Computed values

* H-Si(110) surface with each top Si atom singly terminated, etch step (*Si)(*SiH)2SiH + Cl2(g) → (*Si)(*SiH)SiHCl + *SiHCl (Cl2 breaking the Si-Si chain bond), 1.25 nm² supercell: rev-vdW-DF2//r2SCAN+rVV10 (remark: not checked against measurements) ΔE<sub>rxn</sub> from isolated reactants to product -1.94 eV, E(product) − E(separated reactants) at the best site found -2.37 eV
* amorphous indium-gallium oxide (1:1 In:Ga), O atom (bonded to 2 In and 2 Ga; 3.22 Å from the defect) at interstitial H (charge -1; as a hydroxyl; nearest metals Ga at 2.4 Å, In at 2.7 Å, In at 2.8 Å, Ga at 3.0 Å and Ga at 3.1 Å): r2SCAN meta-GGA (remark: such values missed their lab check; a learned potential made the glass; it may ionize in a larger cell; metals trap two of the electrons, and in HSE06 such forms are almost never as stable as charge +1) ¹⁷O quadrupolar coupling constant C_Q 2.41 MHz, electric field gradient asymmetry parameter 0.55
* alpha-quartz GeO2 (P3121), interstitial Cl, in the lowest form on its migration path: DFT (PBEsol) (remark: a rival form or path lies close; not checked against measurements) minimum eigenvalue of the elastic dipole tensor P(q = -1), electron chemical potential at the VBM (positive for a defect that expands the host) 5.5 eV, middle principal elastic dipole moment at charge -1, Fermi level at VBM (sign convention: positive expands the crystal) 6.4 eV, largest principal value of the elastic dipole tensor in charge state -1 with the Fermi level at the VBM (positive for lattice expansion) 10.3 eV
* SiO<sub>2</sub> on a 4H-SiC(11-20) substrate, Si atom (bonded to 2 O at 1.62 to 1.74 Å and 2 C at 1.86 to 1.88 Å; 1.9 Å from the defect's centre; 0.7 Å into the 4H-SiC from the interface) at a C vacancy (charge 0; 0.8 Å into the 4H-SiC from the interface) in a stack: r2SCAN ΔSCF on HSE06 geometries (remark: atoms' shifts narrowly missed their lab check; one small model of the interface; atoms move off their sites; the frozen core made Si's shifts 12% too large in test molecules) Si 2p core-level shift relative to the mean binding energy inside defect-free 4H-SiC 1.57 eV
* Al (Fm-3m, #225), random distribution of Ge on the Al sublattice, mean over directions with stationary atoms, 12.0 defects for every 100 sites of the host lattice: PBEsol + Kubo-Greenwood residual electrical resistivity 6.4 micro-ohm cm, specific residual resistivity of the defects ρ<sub>0</sub>/c 0.53 μΩ cm per % of sites
* HfZrO<sub>4</sub> (P2<sub>1</sub>, #4), substitutional bromine impurity at the oxygen site (Br<sub>O</sub>), ordered alloy, substitution at a 2a site surrounded by 2 zirconium, 1 hafnium and 1 oxygen atoms, on average 2.21 Å away: DD-RSH-CAM closest bromine–zirconium distance, charge state +1 2.46 Å, bromine displacement from the lattice site in the +1 charge state 0.37 Å, closest bromine–zirconium distance, charge state 0 2.44 Å, bromine displacement from the lattice site in the 0 charge state 0.31 Å, closest bromine–zirconium distance, charge state -1 2.49 Å, bromine displacement from the lattice site in the -1 charge state 0.32 Å
* amorphous indium-gallium oxide (3:1 In:Ga), In atom (bonded to 5 O; to 6 O without the defect; 3.23 Å from the defect) at interstitial H (charge +1; as a hydroxyl; nearest metals In at 2.6 Å, In at 2.6 Å, In at 2.6 Å, In at 2.8 Å and In at 3.2 Å): r2SCAN meta-GGA (remark: not checked against measurements; a learned potential made the glass; includes a lasting rearrangement of the glass; without the cell's charged background, about 0.2 eV higher per unit of positive charge; with the core hole its sign may differ) In 1s XPS binding energy shift (initial-state approximation) referenced to the mean of all In sites in the defect-free film 0.42 eV, initial-state contribution to the In 1s binding energy shift, referenced to the same atom with no defect present 0.01 eV
* bixbyite Y<sub>2</sub>O<sub>3</sub>, fluorine-calcium pair (F<sub>O</sub>–Ca<sub>Y</sub>), charge -1, spin 1/2, on the Y site with 6 O at a mean 2.28 Å, about C1 symmetry, nucleus: Y with 5 O at 2.23 to 2.35 Å and 1 F at 2.34 Å, with the most spin: HSE06 hybrid DFT (remark: hardly checked against measurements for such a metal; the orbital term is left out, and may be large; the isotropic part lacks core polarization) isotropic hyperfine constant a of yttrium-89 -35.5 MHz, axial component b of the ⁸⁹Y hyperfine tensor (where A∥ = a + 2b) -3.40 MHz